Calculated properties

Q: What does r2SCAN give for Rh3ReW2 (space group Pmma)?
A: The average formation energy E_f for a vacancy set is 3.08 eV.

Q: What does r2SCAN give for TaGe (space group P2_13)?
A: The average formation energy E_f for a vacancy set is 2.71 eV.

Q: What does r2SCAN give for Cu3Sc (space group Pmmn)?
A: The average formation energy E_f for a vacancy set is 1.01 eV.

Q: What does r2SCAN give for AlPt5Sc2 (space group Pbam)?
A: The average formation energy E_f for a vacancy set is 0.68 eV.

Q: What does r2SCAN give for Zn4Rh3 (space group R-3)?
A: The average formation energy E_f for a vacancy set is 0.77 eV.

Q: What does r2SCAN give for Al3MoZr2 (space group Cmcm)?
A: The average formation energy E_f for a vacancy set is 2.47 eV.

Q: What does r2SCAN give for VZr2Si2 (space group P4/mbm)?
A: The average formation energy E_f for a vacancy set is 2.56 eV.

Q: What does PBEsol give for Ti5Ge3 (space group I4/mcm)?
A: The average formation energy E_f for a vacancy set is 2.10 eV.

Task: estimate the r²SCAN+rVV10 result for Sc9Ba17Li9KSi18 (space group Pmm2).
Answer: average formation energy E_f for a vacancy set 1.75 eV

Q: What does r2SCAN give for Y2AlSi (space group P21/m)?
A: The average formation energy E_f for a vacancy set is 2.35 eV.

Q: What does PBEsol give for Cu3NiY2 (space group P2_1/m)?
A: The average formation energy E_f for a vacancy set is 1.36 eV.

Q: What does r2SCAN give for ψ-In2Au3?
A: The average formation energy E_f for a vacancy set is 0.25 eV.